Computed values

* NbReS2Te2 (space group Imm2, No. 44), (110) slab, 5.1 Å film: PET-MAD-S 1.6 (machine-learned potential) specific surface energy 0.52 J m-2
* ScRhCu2 (space group P4/mmm, No. 123), neutral vacancy on the Rh sublattice, 32-atom cell: optB88-vdW mean density of states in a window of roughly ±0.4 eV centred on E_F 0.374 states/eV per atom
* In5Sn2Bi4 (space group P2/m): rMGGAC mean density of states in a window of roughly ±0.4 eV centred on E_F 0.484 states/eV per atom
* TiAl3-type Pd3In (space group I4/mmm, No. 139), W substituting for Pd (site 2 of 2), 1 in 24: GGA-PBEsol mean density of states in a window of roughly ±0.4 eV centred on E_F 0.545 states/eV per atom
* Cd3ZnTe4 (space group Cm, No. 8): TASK theoretical E_g 2.09 eV
* NbBr2I2 (space group Immm, No. 71), S substituting for Br, 1 in 12: evGW0@r2SCAN theoretical widest band gap in the vicinity of the Fermi level 1.595 eV, theoretical electronic gap between occupied and empty levels 1.595 eV
* Cu4P4As3N5 (space group P1, No. 1): GGA-PBEsol theoretical E_g 0.20 eV
* VSn4S5Se5 (space group P3m1, No. 156), neutral Li interstitial defect, 45-atom cell, from the pure elements: r2SCAN+D3(BJ) (remark: doubtful: it includes the strain energy of another functional's geometry) E_f -1.86 eV